Simulation summary

substrate-free film of 7 cation planes cut parallel to (100) from a halite-type MgO crystal (Fm-3m), 3×3 cell, bare, doped with 1 Sr for Mg per 79 Å² cell, dopants in the outermost cation layer by PBEsol on r2SCAN+rVV10 geometries (remark: not checked against measurements) -> solution energy (taking up rock-salt SrO and giving off rock-salt MgO) 0.187 eV per Sr, change on doping in the vacuum-level step (face near the dopants minus far face) -0.99 eV